DFT results

- TiCdMg2 (P4/mmm): DFT (LDA) average volume per atom 18.4 A^3/atom